Computed values

According to PBEsol on HSE06 geometries, a Mg_Si center in 4H-silicon carbide (4H polytype, charge -1, spin 1/2, on the quasi-cubic site of Si, about Cs symmetry, nucleus: C with 3 Si at 1.82 to 1.83 Å and 1 Mg at 2.08 Å, 3.45 Å from the atom with the most spin, mean of 2 alike) (remark: a mean over unlike nuclei or directions) has an isotropic HFCC for ¹³C of 4.71 MHz, a dipolar ¹³C hyperfine coupling constant T (A∥ = a_iso + 2T) of 7.72 MHz and a Voronoi spin population of the atom of 0.079 electrons.
According to r2SCAN on HSE06 geometries, V_C-V_C in carbon (#227) (charge +1, spin 1/2, about Cs symmetry, nucleus: C with 4 C at 1.54 to 1.56 Å, 2.43 Å from the atom with the most spin, mean of 2 alike, the lower in isotropic coupling's size of 2 such) (remark: may be spin-contaminated; in a test radical the isotropic part was over 25% off the all-electron value) has an isotropic HFCC for ¹³C of 22.9 MHz and a dipolar ¹³C hyperfine coupling constant T (A∥ = a_iso + 2T) of 2.92 MHz.